| crystal | system | theory | remark | result |
|---|---|---|---|---|
| substitutional N on an O site near the amorphous HfO2/amorphous InGa3Zn2O8 interface | z = 1.9 Å into a-HfO2 (z = 0 at interface 1), bonding neighbors: 3 Hf, 1 Zn | HISS | one site in one model; a metastable level in HSE06; includes a wider rearrangement of the stack; not converged with the cell's size; the same calculation in HSE06 missed its lab check | transition level above valence band of amorphous InGa3Zn2O8 (+4/+3) 3.65 eV |
| nitrogen on the oxygen site with added hydrogen near the interface of a-Al2O3 on a-InGa3Zn2O8 | within non-crystalline InGa3Zn2O8, 6.3 Å from interface no. 1 | DFT (r2SCAN) | one site in one model; the glass itself may hold the carrier; the passivant doesn't stay bonded at the defect; includes a wider rearrangement of the stack; an unsure charge correction; the same calculation in HSE06 missed its lab check | transition level above valence band of amorphous InGa3Zn2O8 (+6/+5) 0.62 eV; transition level above valence band of amorphous InGa3Zn2O8 (+5/0) 1.70 eV; transition level above valence band of amorphous InGa3Zn2O8 (+4/0) 1.69 eV |